Simulation summary

| compound | space group | case | theory | remark | result |
|---|---|---|---|---|---|
| CuNi4Al5 | P4/mmm, no. 123 | - | rSCAN | - | volume 11.9 Å^3/atom |
| TiPt6Pd | P4/mmm, no. 123 | -1% biaxial strain in the (001) plane | HSE06 hybrid DFT | - | volume 14.8 Å^3/atom |
| silver hexafluorotitanate | P-31m, no. 162 | - | r2SCAN meta-GGA | - | E_form -2.60 eV atom⁻¹ |
| Ba2RhVO6 | Fm-3m, no. 225 | - | DFT-LDA | - | Hill-averaged shear modulus GH 101.4 GPa; Young's modulus (Voigt–Reuss–Hill average) 260.9 GPa; C11 328.1 GPa; C12 141.2 GPa; C44 107.1 GPa |
| VAg3 | Pm-3m, no. 221 | on the lattice of VPd3 | r2SCAN meta-GGA | without LO-TO splitting | top zone-centre optical mode 266 1/cm |
| TaW3Mo2 | Cmm2, no. 35 | - | r2SCAN meta-GGA | - | ρ(300 K) 6.4 μΩ cm |
| Cu2CdSiSe4 | Pmn21 | +2% uniaxial strain along [100], other dimensions held | r2SCAN meta-GGA | - | lowest zone-centre optic mode frequency (negative when imaginary) 41.57 1/cm |
| ordered In0.125Ga0.875Se0.75S0.25 | P3m1, no. 156 | - | rVV10 | - | volume 25.4 Å^3/atom |
| YWO4 | Cmmm, no. 65 | -3% biaxial strain in the (001) plane | r2SCAN meta-GGA | - | density of states within about 0.2 eV of the Fermi energy 0.401 states/eV per atom; E(ε) − E(0) 21.72 meV/atom; mean in-plane stress σ∥ (positive = tensile) -9.588 GPa |
| Ag4Ni | C2/m, no. 12 | - | HSE06 hybrid DFT | doubtful | electron spin polarization in an energy window around EF -4.11 %; largest single-site spin moment (m_max) 1.022 μ_B |
| Ti4Mo3Rh | Pmmm | - | GGA-PBEsol | - | density of states within about 0.2 eV of the Fermi energy 1.146 states/eV per atom; Hill-averaged shear modulus GH 47.36 GPa; Young's modulus (Voigt–Reuss–Hill average) 131.4 GPa; isotropic Poisson ratio (VRH) 0.388; isotropic aggregate VP 5.660 km s⁻¹; transverse acoustic velocity vT in polycrystalline form 2.426 km s⁻¹ |
| Rb2AuH5 | I4mm | +2.4% biaxial strain in the (001) plane | HSE06 hybrid DFT | - | strain along the (001) plane normal -1.927 % |